transition-state theory on HSE06-D3(BJ)//r2SCAN+rVV10 predicts that the reaction Si-H* + HfCl4 → Si-Cl* + HfHCl3 on β-Si3N4(0001) with 6.0 Si-H and 6.0 NH per nm² (1.50 nm² cell, gas at 10 Pa) (remark: r2SCAN+rVV10 missed its lab check on sticking probabilities) has a log10 of the net rate per site in s⁻¹ at 150 °C, for this reaction in the absence of competing ones of -9.8, a log10 of the net rate per site in s⁻¹ at 250 °C, for this reaction in the absence of competing ones of -8.2, a log10 of the net rate per site in s⁻¹ at 350 °C, for this reaction in the absence of competing ones of -7.0 and a log10 of the net rate per site in s⁻¹ at 450 °C, for this reaction in the absence of competing ones of -6.2.
transition-state theory on optB88-vdW//r2SCAN+rVV10 gives the reaction C2H5S* → C2H4 + S* + H* at a full inhibitor layer of ethanethiol (bound by EtSH + OH* → C2H5S* + H2O; 3.3 per nm²) on OH-terminated amorphous HfO2 (6.7 OH nm⁻²) (supercell area of 1.19 nm²) (remark: r2SCAN+rVV10 missed its lab check on layers' densities and losses; one patch of a glass that a learned potential made; the reference surface relaxed to a lower form; with estimated vibrations) a log10 of the net rate per site in s⁻¹ at 150 °C, for this reaction in the absence of competing ones of -9.2, a log10 of the net rate per site in s⁻¹ at 250 °C, for this reaction in the absence of competing ones of -5.1, a log10 of the net rate per site in s⁻¹ at 350 °C, for this reaction in the absence of competing ones of -2.2 and a log10 of the net rate per site in s⁻¹ at 450 °C, for this reaction in the absence of competing ones of -0.2.
transition-state theory on r2SCAN+rVV10 gives the reaction O-H* + Ru(tmm)(CO)3 → O-Ru(CO)3(tmm·H)* (Ru(tmm)(CO)3 = tricarbonyl(trimethylenemethane)ruthenium) at a full inhibitor layer of (dimethylamino)trimethylsilane (bound by SiMe3(NMe2) + H* → SiC3H9* + C2H7N; 0.7 per nm²) on model SiOCH: methylated a-SiO2, 2.8 Si-CH3 nm⁻², 1.4 OH nm⁻² (1.45 nm² supercell, gas pressure 10 Pa) (remark: not checked against measurements; one patch of a glass that a learned potential made; the product can fall back, so it assumes a further step that takes 1 s; the slab may have a lower form; with estimated vibrations) a log10 of the net rate per site in s⁻¹ at 150 °C, for this reaction in the absence of competing ones of -18.7, a log10 of the net rate per site in s⁻¹ at 250 °C, for this reaction in the absence of competing ones of -17.7 and a log10 of the net rate per site in s⁻¹ at 350 °C, for this reaction in the absence of competing ones of -17.1.
transition-state theory on optB88-vdW//r2SCAN+rVV10 predicts that the reaction [C2H4S2]H* + Ru(EtCp)2 → [C2H4S2]Ru(EtCp)* + EtCpH (Ru(EtCp)2 = bis(ethylcyclopentadienyl)ruthenium) at a full inhibitor layer of 1,2-ethanedithiol (bound by ethanedithiol → C2H5S2* + ½ H2; 3.2 per nm²) on bare Ru(0001) (1.57 nm² cell, gas at 10 Pa) (remark: not checked against measurements; other bonds change too; with estimated vibrations) has a log10 of the net rate per site in s⁻¹ at 150 °C, for this reaction in the absence of competing ones of -9.8, a log10 of the net rate per site in s⁻¹ at 250 °C, for this reaction in the absence of competing ones of -8.2 and a log10 of the net rate per site in s⁻¹ at 350 °C, for this reaction in the absence of competing ones of -7.1.
transition-state theory on optB88-vdW//r2SCAN+rVV10 gives the reaction Hf(NEtMe)4 → Hf(NEtMe)3* + NEtMe* (Hf(NEtMe)4 = tetrakis(ethylmethylamido)hafnium) on clean, unfunctionalized surface of amorphous Al2O3 (1.11 nm² supercell, gas pressure 10 Pa) (remark: r2SCAN+rVV10 missed its lab check on sticking probabilities; an unconfirmed saddle; crowded by its periodic images; includes a rearrangement of the surface; one patch of a glass that a learned potential made; the product can fall back, so it assumes a further step that takes 1 s; with estimated vibrations) a log10 of the net rate per site in s⁻¹ at 150 °C, for this reaction in the absence of competing ones of -11.4, a log10 of the net rate per site in s⁻¹ at 250 °C, for this reaction in the absence of competing ones of -9.0, a log10 of the net rate per site in s⁻¹ at 350 °C, for this reaction in the absence of competing ones of -7.3 and a log10 of the net rate per site in s⁻¹ at 450 °C, for this reaction in the absence of competing ones of -6.1.
transition-state theory on ωB97M-V//r2SCAN+rVV10 predicts that the reaction O-H* + HfCl4 → O-HfCl3* + HCl at a full inhibitor layer of trimethoxy(propyl)silane (bound by Si(nPr)(OMe)3 + H* → SiC5H13O2* + CH4O; 2.3 per nm²) on hydroxylated ZrO2(-111) in the monoclinic phase, with 4.5 bridging OH/nm² (1.33 nm² supercell, gas pressure 10 Pa) (remark: not checked against measurements; other bonds change too; with estimated vibrations) has a log10 of the net rate per site in s⁻¹ at 150 °C, for this reaction in the absence of competing ones of -5.0, a log10 of the net rate per site in s⁻¹ at 250 °C, for this reaction in the absence of competing ones of -4.3 and a log10 of the net rate per site in s⁻¹ at 350 °C, for this reaction in the absence of competing ones of -3.8.
transition-state theory on r2SCAN+rVV10 predicts that the reaction Hf(NEtMe)4 → C12H31HfN4* + H* (by C-H scission; Hf(NEtMe)4 = tetrakis(ethylmethylamido)hafnium) at a full inhibitor layer of aniline (bound by aniline → C6H6N* + ½ H2; 2.0 per nm²), less one molecule per cell, on W(110) (clean surface) (1.48 nm² supercell, gas pressure 10 Pa) (remark: not checked against measurements; an unconfirmed saddle; assumes that the H is carried off; with estimated vibrations) has a log10 of the net rate per site in s⁻¹ at 150 °C, for this reaction in the absence of competing ones of 4.1, a log10 of the net rate per site in s⁻¹ at 250 °C, for this reaction in the absence of competing ones of 4.1 and a log10 of the net rate per site in s⁻¹ at 350 °C, for this reaction in the absence of competing ones of 4.0.
transition-state theory on r2SCAN+rVV10 gives the reaction O-H* + SiH4 → O-SiH3* + H2 on amorphous Si2N2O substrate exposing 1.7 NH2, 3.4 OH and 3.4 NH sites per square nanometer (1.18 nm² supercell, gas pressure 10 Pa) (remark: this method missed its lab check on sticking probabilities; its edge-sharing tetrahedra may be unusually reactive; one patch of a glass that a learned potential made; the slab has a lower form) a log10 of the net rate per site in s⁻¹ at 150 °C, for this reaction in the absence of competing ones of -11.0, a log10 of the net rate per site in s⁻¹ at 250 °C, for this reaction in the absence of competing ones of -8.6, a log10 of the net rate per site in s⁻¹ at 350 °C, for this reaction in the absence of competing ones of -6.9 and a log10 of the net rate per site in s⁻¹ at 450 °C, for this reaction in the absence of competing ones of -5.7.
transition-state theory on optB88-vdW//r2SCAN+rVV10 gives the reaction O-[C6H11]* + MoO2Cl2 → O-MoOCl2(O[C6H11])* at a full inhibitor layer of 3-hexyne (bound by hexyne + H* → C6H11*; 2.7 per nm²) on amorphous TiO2 with 4.1 OH per nm² (1.46 nm² cell, gas at 10 Pa) (remark: not checked against measurements; an unconfirmed saddle; one patch of a glass that a learned potential made; the product can fall back, so it assumes a further step that takes 1 s; with estimated vibrations) a log10 of the net rate per site in s⁻¹ at 250 °C, for this reaction in the absence of competing ones of -7.7, a log10 of the net rate per site in s⁻¹ at 400 °C, for this reaction in the absence of competing ones of -9.0 and a log10 of the net rate per site in s⁻¹ at 550 °C, for this reaction in the absence of competing ones of -9.8.
transition-state theory on rev-vdW-DF2//r2SCAN+rVV10 predicts that the reaction BuPO3H2 → O2P(OH)Bu* + H* (by O-H scission; BuPO3H2 = butylphosphonic acid) on Co(0001) (clean surface) (1.47 nm² supercell, gas pressure 10 Pa) (remark: this method missed its lab check on sticking probabilities; assumes that the H is carried off) has a log10 of the net rate per site in s⁻¹ at 150 °C, for this reaction in the absence of competing ones of 4.3, a log10 of the net rate per site in s⁻¹ at 250 °C, for this reaction in the absence of competing ones of 4.3, a log10 of the net rate per site in s⁻¹ at 350 °C, for this reaction in the absence of competing ones of 4.3 and a log10 of the net rate per site in s⁻¹ at 450 °C, for this reaction in the absence of competing ones of 4.2.
transition-state theory on r2SCAN+rVV10 gives the reaction Ru(cymene)(chd) → Ru(cymene)* + chd (with one of the surface's OH pulled off it and onto the Ru in the product's settled form; Ru(cymene)(chd) = (1,3-cyclohexadiene)(p-cymene)ruthenium) on Cu2O(100) model of the Cu native oxide, with 5.6 bridging OH sites per nm² (1.43 nm² supercell, gas pressure 10 Pa) (remark: this method missed its lab check on sticking probabilities; a higher saddle may lie on the way; a lower path may exist; crowded by its periodic images; the saddle may be that of another motion; with estimated vibrations) a log10 of the net rate per site in s⁻¹ at 150 °C, for this reaction in the absence of competing ones of -18.9, a log10 of the net rate per site in s⁻¹ at 250 °C, for this reaction in the absence of competing ones of -15.6, a log10 of the net rate per site in s⁻¹ at 350 °C, for this reaction in the absence of competing ones of -13.6 and a log10 of the net rate per site in s⁻¹ at 450 °C, for this reaction in the absence of competing ones of -12.1.
transition-state theory on r2SCAN+rVV10 gives the reaction WCl5 → WCl4* + Cl* on bare TiN(100) (1.16 nm² cell, gas at 10 Pa) (remark: this method missed its lab check on sticking probabilities; the product can fall back, so it assumes a further step that takes 1 s) a log10 of the net rate per site in s⁻¹ at 150 °C, for this reaction in the absence of competing ones of 1.2, a log10 of the net rate per site in s⁻¹ at 250 °C, for this reaction in the absence of competing ones of 1.2, a log10 of the net rate per site in s⁻¹ at 350 °C, for this reaction in the absence of competing ones of 1.0 and a log10 of the net rate per site in s⁻¹ at 450 °C, for this reaction in the absence of competing ones of 1.0.
transition-state theory on rev-vdW-DF2//r2SCAN+rVV10 predicts that the reaction C4H10O3P* → C4H9* + HO3P* at a full inhibitor layer of butylphosphonic acid (bound by BuPO3H2 → PC4H10O3* + ½ H2; 5.9 per nm²) on Mo(110) (clean surface) (supercell area of 1.54 nm²) (remark: r2SCAN+rVV10 missed its lab check on layers' densities and losses; a lower path may exist; a structure isn't fully relaxed; faster ways of decomposing weren't searched; other bonds change too; the product can fall back, so it assumes a further step that takes 1 s; the products may lie far above their lowest places; with estimated vibrations) has a log10 of the net rate per site in s⁻¹ at 150 °C, for this reaction in the absence of competing ones of -59.2, a log10 of the net rate per site in s⁻¹ at 250 °C, for this reaction in the absence of competing ones of -47.9, a log10 of the net rate per site in s⁻¹ at 350 °C, for this reaction in the absence of competing ones of -40.2 and a log10 of the net rate per site in s⁻¹ at 450 °C, for this reaction in the absence of competing ones of -34.7.
transition-state theory on r2SCAN+rVV10 gives the reaction Hf(NMe2)4 → C8H23HfN4* + H* (by C-H scission; Hf(NMe2)4 = tetrakis(dimethylamido)hafnium) at a full inhibitor layer of trichloro(propyl)silane (bound by Si(nPr)Cl3 → SiC3H7Cl2* + Cl*; 2.0 per nm²) on Cu(111) (clean surface) (1.48 nm² supercell, gas pressure 10 Pa) (remark: not checked against measurements; an unconfirmed saddle; assumes that the H is carried off; the inhibitors move aside, over an unknown barrier; with estimated vibrations) a log10 of the net rate per site in s⁻¹ at 150 °C, for this reaction in the absence of competing ones of -2.9, a log10 of the net rate per site in s⁻¹ at 250 °C, for this reaction in the absence of competing ones of -3.4 and a log10 of the net rate per site in s⁻¹ at 350 °C, for this reaction in the absence of competing ones of -3.7.